First-principles data

Within r2SCAN+rVV10, AlPO4 (0001) on LaBO3 (100) is found to have a work of interfacial separation of 2.06 J m-2, a smallest cross-interface atomic separation of 1.83 Å and a potential step due to the interface dipole of 3.73 eV.
Within r2SCAN+rVV10, trigonal indium tellurate (P321, No. 150) is found to have a D_calc of 6.82 g/cm3, an energy relative to competing phases of -91 meV per atom and an atomization energy per atom of 4.42 eV/atom.
Sc2Si2O7 (111) with an Ag (111) overlayer was studied in r2SCAN+rVV10, where its interface spacing equals 2.33 Å.
Within r2SCAN+rVV10, Mo3B2 (201) on AlSb (110) (remark: this method failed a lab check: work of separation) is found to have a work of interfacial separation of 2.12 J m-2.